First-principles data

- orthorhombic Mo2C (space group #60), Pt diffusion by exchange with a vacancy, replacing molybdenum, paired with a molybdenum vacancy, with a < c < b: DFT-r2SCAN Bader charge of Pt (at the transition state) -0.33 e, magnetic moment of Pt (at the transition state) 0 μB, relaxation volume (at the transition state) -1.9 Å³, shortest Pt-C distance (at the transition state) 2.11 Å
- one Na atom on free-standing monolayer 1H-MoSe2 with a vacancy of one Mo and all its six Se neighbours: HSE06+rVV10 on r2SCAN+rVV10 geometries (remark: the same calculation in r2SCAN+rVV10 missed its lab check; the empty opening is metastable) binding energy (at its deepest site, against the free atom, positive if bound) 2.80 eV, energy relative to the free atom (at the transition state for passing through) -2.51 eV, energy relative to an adatom on the pristine sheet (at its deepest site) -1.64 eV, energy relative to an adatom on the pristine sheet (at the transition state for passing through) -1.35 eV
- heterobilayer of antiparallel GaSe-type AlSe stacked on ZrS2 in the AbC BaaB configuration, registry given bottom first, anions in caps, strained to a shared lattice constant a: optB86b-vdW (remark: not checked against measurements; sensitive to the choice of valence shells) energy relative to AbC AccA stacking 14.35 meV per unit cell, interlayer spacing between the facing atomic planes 3.164 Å
- cubic AlRu (space group #221), P on Al's site near Al on Ru's site: RPBE + defect scattering theory (remark: not checked against measurements) residual resistivity in the dilute limit 9.54 μΩ cm per at.%